{"compound": "MgCdSSe", "space_group": "R3m", "system": "As substituting for S, 1 in 7", "method": "DFT (PBEsol)", "net spin moment of the cell [μB]": 0.998, "largest spin moment on one atom [μB]": 0.274}
{"compound": "RbMnSb", "space_group": "P4/nmm", "system": "neutral Sb vacancy, under -1.5% of biaxial strain in the (001) plane (on the ordered crystal's own axes), 24-atom cell", "method": "r²SCAN+rVV10", "remark": "doubtful", "net spin moment of the cell [μB]": 0.333, "largest spin moment on one atom [μB]": 4.196}
{"compound": "W4SSe7", "space_group": "P3m1, #156", "system": "Ga incorporated on the W sublattice (site 1 of 4), sublattice concentration 1/12", "method": "r²SCAN+rVV10", "remark": "doubtful", "net spin moment of the cell [μB]": 0.137, "largest spin moment on one atom [μB]": 0.039}
{"compound": "lanthanum titanium oxide (La4Ti3O12)", "space_group": "R-3, #148", "system": "neutral H interstitial defect, 38-atom supercell", "method": "PBE0", "net spin moment of the cell [μB]": 1, "largest spin moment on one atom [μB]": 0.254}
{"compound": "cotunnite-type ThO2", "system": "neutral Th vacancy, 24-atom supercell", "method": "r²SCAN+D3(BJ)-ATM", "net spin moment of the cell [μB]": 4, "largest spin moment on one atom [μB]": 0.868}
{"compound": "SnGe3Si2N8", "space_group": "Pm", "system": "neutral Ge vacancy (site 3 of 3), 28-atom cell", "method": "DFT (PBE)", "net spin moment of the cell [μB]": 4}
{"compound": "Mo2SSe3", "space_group": "P3m1, #156", "system": "neutral Mo vacancy (next to 3 S and 3 Se), 24-atom supercell", "method": "DFT-LDA", "remark": "doubtful", "net spin moment of the cell [μB]": 0.375, "largest spin moment on one atom [μB]": 0.033}
{"compound": "Cs3SbAsI9", "space_group": "P3m1, #156", "system": "neutral H interstitial defect, 28-atom supercell", "method": "DFT (PBE)", "remark": "doubtful", "net spin moment of the cell [μB]": 0.333, "largest spin moment on one atom [μB]": 0.057}
{"compound": "rock-salt PbSe", "system": "neutral Se vacancy, 32-atom supercell", "method": "DFT (PBEsol)", "remark": "doubtful: the moment doesn't fit the electron count, so bands are partly filled on this k-mesh", "net spin moment of the cell [μB]": 0.750, "largest spin moment on one atom [μB]": 0.116}
{"compound": "WSeTe", "system": "neutral W antisite on the Te site in a sheet, in-plane strain ε_xx = ε_yy = +1.2%, 36 atoms per cell", "method": "DFT-LDA", "net spin moment of the cell [μB]": 2, "largest spin moment on one atom [μB]": 0.998}
{"compound": "Al8P7As", "space_group": "R3m", "system": "neutral Al vacancy (site 4 of 8), 48-atom cell", "method": "DFT (PBE)", "remark": "doubtful: the moment doesn't fit the electron count, so bands are partly filled on this k-mesh", "net spin moment of the cell [μB]": 2.009, "largest spin moment on one atom [μB]": 0.243}
{"compound": "Zr-Ni compound ZrNi5", "space_group": "F-43m, #216", "system": "neutral Ni vacancy (6-fold site), 24-atom supercell", "method": "r2SCAN meta-GGA", "net spin moment of the cell [μB]": 5.901, "largest spin moment on one atom [μB]": 0.629}
{"compound": "Ge2Si", "space_group": "P3m1", "system": "neutral Ge vacancy (next to 1 Ge and 3 Si), 24-atom cell", "method": "mBJ", "remark": "doubtful", "net spin moment of the cell [μB]": 0.185, "largest spin moment on one atom [μB]": 0.095}
{"compound": "ferroelectric NbLiO3", "system": "Mo incorporated on the Nb sublattice, sublattice concentration 1/8", "method": "DFT (PBE)", "net spin moment of the cell [μB]": 1, "largest spin moment on one atom [μB]": 0.578}
{"compound": "hafnium zirconium titanium oxide (HfZr2TiO8)", "space_group": "Pm, #6", "system": "Cu incorporated on the Ti sublattice, sublattice concentration 1/4", "method": "r2SCAN meta-GGA", "net spin moment of the cell [μB]": 1, "largest spin moment on one atom [μB]": 0.729}
{"compound": "manganese bismuth telluride (MnBi2Te4)", "space_group": "R-3m, #166", "system": "Cu incorporated on the Mn sublattice, sublattice concentration 1/4", "method": "vdW-DF", "remark": "doubtful: the moment doesn't fit the electron count, so bands are partly filled on this k-mesh", "net spin moment of the cell [μB]": 14.21, "largest spin moment on one atom [μB]": 4.204}
{"compound": "hafnium tin oxide (HfSnO4)", "space_group": "Pmma, #51", "system": "N incorporated on the O sublattice (next to 1 Hf and 1 Sn), 12.5% N substitution", "method": "revTPSS", "net spin moment of the cell [μB]": 1, "largest spin moment on one atom [μB]": 0.570}
{"compound": "lithium chloride (LiCl)", "space_group": "R-3m, #166", "system": "Zn incorporated on the Li sublattice, 1-in-16 doping, with +1% equibiaxial strain parallel to (111)", "method": "WC", "remark": "doubtful: a missing or small moment may come from starting with too little spin, or none", "net spin moment of the cell [μB]": 0.000, "largest spin moment on one atom [μB]": 0.000}
{"compound": "In3PAs2", "space_group": "P3m1", "system": "Si substituting for P, 1 in 4", "method": "HSE06 hybrid DFT", "remark": "doubtful", "net spin moment of the cell [μB]": 0.001, "largest spin moment on one atom [μB]": 0.000}
{"compound": "ZnSiN2", "space_group": "P3m1, #156", "system": "Ag incorporated on the Zn sublattice, 11.1% Ag substitution", "method": "DFT (PBE)", "remark": "doubtful: the moment doesn't fit the electron count, so bands are partly filled on this k-mesh", "net spin moment of the cell [μB]": 0.798, "largest spin moment on one atom [μB]": 0.153}
{"compound": "magnesium zinc selenide (MgZnSe2)", "space_group": "R-3m, #166", "system": "Cu incorporated on the Zn sublattice, sublattice concentration 1/7", "method": "DFT (PBE)", "net spin moment of the cell [μB]": 1, "largest spin moment on one atom [μB]": 0.274}
{"compound": "Li4Cl3Br", "space_group": "R-3m", "system": "neutral Li vacancy (next to 6 Cl), 32-atom cell", "method": "DFT (PBEsol)", "remark": "doubtful: the moment doesn't fit the electron count, so bands are partly filled on this k-mesh", "net spin moment of the cell [μB]": 0.576, "largest spin moment on one atom [μB]": 0.109}
{"compound": "Mo4S7Se", "space_group": "P3m1, #156", "system": "Sb incorporated on the Mo sublattice (site 3 of 4), sublattice concentration 1/16", "method": "r²SCAN+rVV10", "remark": "doubtful: the moment doesn't fit the electron count, so bands are partly filled on this k-mesh", "net spin moment of the cell [μB]": 1.104, "largest spin moment on one atom [μB]": 0.146}
{"compound": "LiCu3Al4O8", "space_group": "C2", "system": "Zn substituting for Al (site 1 of 3), 1 in 8", "method": "PBE+D3", "net spin moment of the cell [μB]": 1, "largest spin moment on one atom [μB]": 0.258}
{"compound": "magnesium cadmium telluride (MgCd2Te3)", "space_group": "P3m1, #156", "system": "Sb incorporated on the Te sublattice (next to 4 Cd), sublattice concentration 1/12", "method": "DFT-LDA", "remark": "doubtful", "net spin moment of the cell [μB]": 0.405, "largest spin moment on one atom [μB]": 0.070}
{"compound": "MoWS2Se2", "space_group": "P-6m2, #187", "system": "neutral Mo antisite on the Se site, 24-atom supercell", "method": "DFT-LDA", "net spin moment of the cell [μB]": 2, "largest spin moment on one atom [μB]": 1.572}
{"compound": "wurtzite CdS", "space_group": "P6_3mc, #186", "system": "Sb incorporated on the S sublattice, sublattice concentration 1/18", "method": "DFT (PBEsol)", "remark": "doubtful", "net spin moment of the cell [μB]": 0.997}
{"compound": "Al6C3N2", "space_group": "R-3m, #166", "system": "neutral C antisite on the Al site (next to 1 C and 3 N), 33-atom supercell", "method": "DFT (PBE)", "remark": "doubtful: the moment doesn't fit the electron count, so bands are partly filled on this k-mesh", "net spin moment of the cell [μB]": 0.604, "largest spin moment on one atom [μB]": 0.056}
{"compound": "zinc-blende SiGe", "space_group": "F-43m", "system": "neutral H interstitial, 54-atom cell", "method": "r2SCAN meta-GGA", "remark": "doubtful: the moment doesn't fit the electron count, so bands are partly filled on this k-mesh", "net spin moment of the cell [μB]": 0.615, "largest spin moment on one atom [μB]": 0.016}
{"compound": "Mg3ZnO4", "space_group": "Pm-3m", "system": "neutral Mg vacancy, 32-atom cell", "method": "DFT (PBEsol)", "remark": "doubtful", "net spin moment of the cell [μB]": 0.444, "largest spin moment on one atom [μB]": 0.032}
{"compound": "sulvanite NbCu3S4", "system": "neutral Nb vacancy, 32-atom supercell", "method": "DFT (PBEsol)", "net spin moment of the cell [μB]": 1, "largest spin moment on one atom [μB]": 0.095}
{"compound": "indium aluminum nitride (InAl4N5)", "space_group": "R-3m, #166", "system": "neutral Al vacancy (site 2 of 2), 40-atom supercell", "method": "DFT (PBEsol)", "remark": "doubtful", "net spin moment of the cell [μB]": 0.002, "largest spin moment on one atom [μB]": 0.000}